Calculated properties

Q: What does r²SCAN+rVV10 give for RbSnSbTe3 in P21/m?
A: The EFG Vzz (Rb) is -2.26 ×10²¹ V/m², the EFG asymmetry parameter η at the Rb site is 0.34, the abs(CQ) for Rb is 7.30 MHz, the highest ν_NQR(Rb) is 3.72 MHz, the EFG Vzz (Sn) is -9.66 ×10²¹ V/m² and the EFG asymmetry parameter η at the Sn site is 0.04.

Q: What does r2SCAN meta-GGA give for orthorhombic Sr2PtZn in Amm2, orthorhombic?
A: The EFG Vzz (Zn) is 5.65 ×10²¹ V/m², the EFG asymmetry parameter η at the Zn site is 0.98, the abs(CQ) for Zn is 16.7 MHz and the highest ν_NQR(Zn) is 4.42 MHz.

Task: estimate the r2SCAN meta-GGA result for scheelite-type erbium vanadate.
Answer: EFG Vzz (V) 5.34 ×10²¹ V/m², EFG asymmetry parameter η at the V site 0.00, abs(CQ) for V 6.72 MHz, highest ν_NQR(V) 1.44 MHz, EFG Vzz (O) 3.14 ×10²¹ V/m² and EFG asymmetry parameter η at the O site 0.56

Q: What does r²SCAN+U give for rhombohedral Ag3PuCl6 in R-3, rhombohedral?
A: The EFG Vzz (Cl) is 4.09 ×10²¹ V/m², the EFG asymmetry parameter η at the Cl site is 0.79, the abs(CQ) for Cl is 8.08 MHz and the highest ν_NQR(Cl) is 4.44 MHz.

Q: What does r2SCAN meta-GGA give for orthorhombic Fe14CoGa in Cmmm, orthorhombic?
A: The EFG Vzz (Co) is 4.66 ×10²¹ V/m², the EFG asymmetry parameter η at the Co site is 0.18, the abs(CQ) for Co is 47.3 MHz, the highest ν_NQR(Co) is 10.1 MHz, the EFG Vzz (Ga) is 1.60 ×10²¹ V/m² and the EFG asymmetry parameter η at the Ga site is 0.69.

Task: estimate the r²SCAN+U result for tetragonal K3Ni2Cl7 in I4/mmm, tetragonal.
Answer: EFG Vzz (Ni) -1.65 ×10²¹ V/m², EFG asymmetry parameter η at the Ni site 0.00, abs(CQ) for Ni 6.46 MHz and highest ν_NQR(Ni) 3.23 MHz

Task: estimate the r2SCAN meta-GGA result for monoclinic Ca6CuAu3 in P21/m, monoclinic.
Answer: EFG Vzz (Cu) -2.01 ×10²¹ V/m², EFG asymmetry parameter η at the Cu site 0.81, abs(CQ) for Cu 10.7 MHz and highest ν_NQR(Cu) 5.91 MHz

Task: estimate the r2SCAN meta-GGA result for monoclinic KErP2S7 in P21/c, monoclinic.
Answer: EFG Vzz (K) -0.49 ×10²¹ V/m², EFG asymmetry parameter η at the K site 0.65, abs(CQ) for K 0.708 MHz and highest ν_NQR(K) 0.378 MHz

Task: estimate the r2SCAN meta-GGA result for tetragonal Ca2Pd3PtAs4 in P-4m2, tetragonal.
Answer: EFG Vzz (Ca) -0.15 ×10²¹ V/m², EFG asymmetry parameter η at the Ca site 0.20, abs(CQ) for Ca 0.148 MHz and highest ν_NQR(Ca) 0.032 MHz

Task: estimate the r2SCAN meta-GGA result for orthorhombic TaWB3 in Cmcm, orthorhombic.
Answer: EFG Vzz (Ta) 8.24 ×10²¹ V/m², EFG asymmetry parameter η at the Ta site 0.11, abs(CQ) for Ta 632 MHz, highest ν_NQR(Ta) 135 MHz, EFG Vzz (W) 9.00 ×10²¹ V/m² and EFG asymmetry parameter η at the W site 0.95

Task: estimate the r2SCAN meta-GGA result for orthorhombic ordered Ta0.5Nb0.5W7 in Cmmm, orthorhombic.
Answer: EFG Vzz (Ta) -3.82 ×10²¹ V/m², EFG asymmetry parameter η at the Ta site 0.63, abs(CQ) for Ta 293 MHz, highest ν_NQR(Ta) 60.2 MHz, EFG Vzz (Nb) -1.51 ×10²¹ V/m² and EFG asymmetry parameter η at the Nb site 0.64

Q: What does r²SCAN+rVV10 give for trigonal zirconium phosphite in P-3, trigonal?
A: The EFG Vzz (Zr) is 3.22 ×10²¹ V/m², the EFG asymmetry parameter η at the Zr site is 0.00, the abs(CQ) for Zr is 13.7 MHz, the highest ν_NQR(Zr) is 4.11 MHz, the EFG Vzz (H) is 1.73 ×10²¹ V/m² and the EFG asymmetry parameter η at the H site is 0.00.